1. bare silicon (001) wafer surface, 2×1 reconstructed, reaction Si3H8(g) → Si3H7* + H* (dissociative adsorption) at the two atoms of one dimer (bare Si and bare Si), cell cross-section 2.36 nm² parallel to the surface: transition-state theory on HSE06-D3(BJ)//r²SCAN+rVV10 (remark: r2SCAN+rVV10 missed its lab check on barriers; a lower path may exist) log10 k_ads→TS (k in s⁻¹) at 1000 °C 10.8
2. clean Si(001)-2x1 with its in-plane lattice constant changed by −1.5%, reaction Ge (adatom) + Si (top layer) → Ge (top layer) + Si (adatom) (an adatom's exchange into the top layer), cell cross-section 2.29 nm² parallel to the surface: transition-state theory on r²SCAN+rVV10 (remark: not checked against measurements; a bare dimer is flat rather than buckled in some state; a spin crossing wasn't calculated; its electronic state is in doubt) log10 of the rate coefficient for crossing the barrier, in s⁻¹, at 400 °C 3.4, log10 of the rate coefficient for crossing the barrier, in s⁻¹, at 600 °C 5.7, log10 of the rate coefficient for crossing the barrier, in s⁻¹, at 800 °C 7.1, log10 of the rate coefficient for crossing the barrier, in s⁻¹, at 1000 °C 8.0
3. amorphous SiO2 with 4.1 OH groups per square nanometer, reaction O-SiHMe2* + H2O → O-SiMe2(OH)* + H2 (co-reactant's ligand exchange; following O-H* + SiH2Me2 → O-SiHMe2* + H2; the grafted Si is bonded to one O of the surface), cell cross-section 1.45 nm² parallel to the surface: transition-state theory on HSE06-D3(BJ)//r²SCAN+rVV10 (remark: r2SCAN+rVV10 missed its lab check on barriers; one patch of a glass that a learned potential made) log10 k_ads→TS (k in s⁻¹) at 300 °C -0.6, log10 k_ads→TS (k in s⁻¹) at 400 °C 1.0